[PET-MAD (a learned potential)] Σ19(116) grain boundary in Cu with substitutional S at the loose site: E_seg per defect = 0.0509 eV, grain boundary energy (GBE) = 0.806 J/m², grain boundary excess volume = 0.599 Å
[PET-MAD (a learned potential)] Σ3(112) GB in Mo with a vacancy at its compressed site: E_seg per defect = -2.64 eV, grain boundary energy (GBE) = 0.602 J/m², grain boundary excess volume = 0.0373 Å